Calculated properties

SevenNet-0 (machine-learned potential) predicts that Cs2NaNbOCl5 in I4mm has a Voigt–Reuss–Hill shear modulus of 9.45 GPa, a modulus of elasticity (Hill average) of 24.34 GPa, a stiffness matrix element C11 of 26.48 GPa, a stiffness matrix element C12 of 13.81 GPa, a stiffness matrix element C13 of 13.40 GPa and a stiffness matrix element C33 of 40.88 GPa.

PBEsol gives LaGaO3 (lanthanum gallium oxide) in Imma a Voigt–Reuss–Hill shear modulus of 73.06 GPa, a modulus of elasticity (Hill average) of 192.9 GPa, a VRH Poisson's ratio of 0.320, a polycrystalline longitudinal sound velocity of 6.159 km/s and a transverse wave speed cT in a polycrystalline solid of 3.166 km/s.